First-principles data

Within HSE06+D3, SiSe (No. 36) is found to have a computed smallest valence-to-conduction band separation at the same k-point of 1.38 eV, a computed band gap in the presence of spin-orbit coupling of 1.24 eV, a volumetric mass density of 3.84 g/cm³ and a formation energy ΔE_cp relative to the most competing phases of 46 meV per atom. Within HSE06, MgCdSe2 (No. 115) is found to have a computed smallest valence-to-conduction band separation at the same k-point of 2.50 eV. matlockite-type BiOBr was studied in HSE06, where its computed smallest valence-to-conduction band separation at the same k-point equals 3.30 eV. When it is measured, the smallest direct gap is 3.0 eV (293 K, optical absorption). K2PbO3 (No. 36) was studied in HSE06, where its computed smallest valence-to-conduction band separation at the same k-point equals 2.75 eV. Within HSE06, Ge(TeO3)2 (No. 14) is found to have a computed smallest valence-to-conduction band separation at the same k-point of 5.45 eV and a computed band gap in the presence of spin-orbit coupling of 5.30 eV. ScSeF (Cmcm) was studied in HSE06, where its computed smallest valence-to-conduction band separation at the same k-point equals 2.72 eV and its computed band gap in the presence of spin-orbit coupling equals 2.34 eV. Within HSE06, Bi4SiSe7 (No. 164) is found to have a computed smallest valence-to-conduction band separation at the same k-point of 0.59 eV and a computed band gap in the presence of spin-orbit coupling of 0.00 eV. Within HSE06, ZnHfN2 (No. 156) is found to have a computed smallest valence-to-conduction band separation at the same k-point of 3.78 eV. CaWO4 (No. 13) was studied in r²SCAN, where its computed smallest valence-to-conduction band separation at the same k-point equals 4.02 eV. Sb3AsS6 (No. 160) was studied in HSE06, where its computed smallest valence-to-conduction band separation at the same k-point equals 0.62 eV and its computed band gap in the presence of spin-orbit coupling equals 0.57 eV. Within HSEsol, Sr2F5 (No. 12) is found to have a computed smallest valence-to-conduction band separation at the same k-point of 5.60 eV, a volumetric mass density of 3.85 g/cm³ and a formation energy ΔE_cp relative to the most competing phases of 42 meV per atom. Within HSE06, layered antiperovskite Na4OI2 is found to have a computed smallest valence-to-conduction band separation at the same k-point of 3.67 eV. Within HSE06, CuZn3InS5 (No. 1) is found to have a computed smallest valence-to-conduction band separation at the same k-point of 2.22 eV and a computed band gap in the presence of spin-orbit coupling of 2.22 eV. Within HSE06, Al2WO6 (No. 162) is found to have a computed smallest valence-to-conduction band separation at the same k-point of 4.36 eV, a volumetric mass density of 6.67 g/cm³ and a formation energy ΔE_cp relative to the most competing phases of 71 meV per atom. Within HSE06, Bi2TiO5 (No. 36) is found to have a computed smallest valence-to-conduction band separation at the same k-point of 3.89 eV and a computed band gap in the presence of spin-orbit coupling of 3.63 eV. Within HSE06, Ca5Ta4O15 (No. 165) is found to have a computed smallest valence-to-conduction band separation at the same k-point of 4.94 eV, a volumetric mass density of 6.38 g/cm³ and a formation energy ΔE_cp relative to the most competing phases of 61 meV per atom. α-Zr2O(PO4)2 (C2/m) was studied in HSE06, where its computed smallest valence-to-conduction band separation at the same k-point equals 6.23 eV and its computed band gap in the presence of spin-orbit coupling equals 6.05 eV. Within HSE06, In4As3P (I-42m) is found to have a computed smallest valence-to-conduction band separation at the same k-point of 0.67 eV and a computed band gap in the presence of spin-orbit coupling of 0.57 eV. Sr2MgTeO6 (No. 12) was studied in HSE06, where its computed smallest valence-to-conduction band separation at the same k-point equals 4.66 eV. Within HSE06, KTiTaO5 (No. 62) is found to have a computed smallest valence-to-conduction band separation at the same k-point of 4.83 eV. BiSbS3 (No. 62) was studied in HSE06, where its computed smallest valence-to-conduction band separation at the same k-point equals 1.78 eV and its computed band gap in the presence of spin-orbit coupling equals 1.37 eV. SnSO4 (No. 2) was studied in HSE06, where its computed smallest valence-to-conduction band separation at the same k-point equals 4.52 eV. Within HSE06, KMgSb (No. 194) is found to have a computed smallest valence-to-conduction band separation at the same k-point of 1.71 eV. Within HSE06, Y2W2O9 (P21/c) is found to have a computed smallest valence-to-conduction band separation at the same k-point of 4.69 eV and a computed band gap in the presence of spin-orbit coupling of 4.67 eV. Within HSE06, Y3NTe3 (No. 14) is found to have a computed smallest valence-to-conduction band separation at the same k-point of 1.88 eV and a computed band gap in the presence of spin-orbit coupling of 1.65 eV. Within r²SCAN+U, ludwigite-type Ni5HfO4(BO3)2 is found to have a computed smallest valence-to-conduction band separation at the same k-point of 1.80 eV and a computed band gap in the presence of spin-orbit coupling of 1.72 eV. Mg2ZnSeS2 (No. 36) was studied in HSE06, where its computed smallest valence-to-conduction band separation at the same k-point equals 3.88 eV. Within HSE06, CsCl-type BaS is found to have a computed smallest valence-to-conduction band separation at the same k-point of 2.51 eV and a computed band gap in the presence of spin-orbit coupling of 2.43 eV. When BaS (NaCl structure, Fm-3m) is measured, the smallest direct gap is 3.94 eV (2 K, at X). When BaS (NaCl type, Fm-3m) is measured, the band gap is 3.81 eV (single crystal, 2 K, indirect, X conduction band to Γ valence band). Within HSE06, Mg2TeSe (R3m) is found to have a computed smallest valence-to-conduction band separation at the same k-point of 2.63 eV. SrSnO2 (No. 59) was studied in HSE06, where its computed smallest valence-to-conduction band separation at the same k-point equals 1.91 eV. Tl3ErSe3 (No. 11) was studied in HSE06 (remark: 4f levels left out), where its computed smallest valence-to-conduction band separation at the same k-point equals 2.01 eV and its computed band gap in the presence of spin-orbit coupling equals 1.26 eV. thortveitite-type Sc2Ge2O7 was studied in HSE06, where its computed smallest valence-to-conduction band separation at the same k-point equals 6.32 eV and its computed band gap in the presence of spin-orbit coupling equals 6.29 eV.